Task: estimate the r2SCAN+rVV10 result for PdPuCl6 (C2/m).
Answer: E$_{hull}$ 55 meV atom⁻¹, cohesive energy 3.56 eV atom⁻¹, density 4.39 g/cm3 and ΔH$_f$ (incl. SOC) -1.566 eV atom⁻¹

Task: estimate the r2SCAN+rVV10 result for ordered In$_{0.5}$Ga$_{0.5}$PS$_4$ (P222).
Answer: avg. Bader vol. (In) 20.3 Å^3, avg. Bader vol. (Ga) 12.4 Å^3, avg. Bader vol. (P) 10.8 Å^3 and avg. Bader vol. (S) 32.8 Å^3

Q: What does r²SCAN give for Mg$_3$MnN$_3$ (Cmcm)?
A: The electron m* (∥ a) is 0.96 m0, the effective electron mass in the c direction is 2.0 m0 and the electron mass parallel to the b-axis is 4.6 m0.

Q: What does r²SCAN give for Zr$_4$IrCu (P4/mmm)?
A: The cell volume per atom is 19.5 Å^3/atom.

Q: What does r²SCAN give for Mn3Sn2S2 (R-3m) (remark: metallic, and in good metals electrons carry most of the heat)?
A: The Pugh ratio (K/G) is 1.40, the P-wave velocity V$_P$ is 3.97 km s⁻¹, the shear wave velocity is 2.40 km s⁻¹, the Debye velocity is 2.65 km s⁻¹, the T$_{Debye}$ is 294 K and the κ$_{ph}$,min is 0.68 W m-1 K-1.

Task: estimate the r²SCAN result for Ba$_5$AgAu (P2$_1$/m).
Answer: J$_s$ 0.012 T and spin polarization P at the Fermi energy -3 %

Task: estimate the r²SCAN result for Sc3Ru2IrAl3 (P-62m).
Answer: calculated E$_g$ (with SOC) 0.00 eV

Task: estimate the r2SCAN shifted to the HSE06 gap result for Na$_2$RuOsO$_6$ (P2$_1$/c).
Answer: zero-frequency electronic refractive index 4.30, optical dielectric constant 18.5, refractive index at 589 nm 1.64, birefringence Δn at long wavelengths 0.064, optical birefringence at 589 nm 0.107 and direct absorption edge (α = 1 μm⁻¹) 0.94 eV

Task: estimate the r²SCAN result for YSbF$_8$ (P2$_1$/m).
Answer: splitting of the top two valence bands 0.00 eV

Task: estimate the r²SCAN result for Ca$_2$PdZn$_4$Ga$_3$ (P$\bar{4}$m2).
Answer: minimum zinc–gallium bond distance d$_{min}$ 2.46 Å, minimum palladium–zinc bond distance d$_{min}$ 2.52 Å and minimum calcium–gallium bond distance d$_{min}$ 3.22 Å

Q: What does r2SCAN shifted to the HSE06 gap give for K$_2$Ti$_8$O$_{17}$ (C2/m)?
A: The refractive index n$_a$ at 589 nm is 2.07, the refractive index at 589 nm for light polarized along b is 2.10 and the refractive index at 589 nm normal to the ab plane is 2.25.

Q: What does HSE06 give for CaAu2SnGe (P4/nmm)?
A: The calculated bandgap energy is 0.00 eV.